First-principles data

Task: estimate the HISS result for a Ga vacancy near the interface of HfO2 on GaAs(110) (3.3 Å into the GaAs from interface 2, the lower (110) face of GaAs against HfO2, at a site bonded to 4 As) (remark: one site in one model; a metastable level in HSE06; the defect moves or rebonds away from this site; includes a wider rearrangement of the stack; not converged with the cell's size; the same calculation in HSE06 missed its lab check).
Answer: (+3/+2) charge transition level above the VBM of GaAs 0.67 eV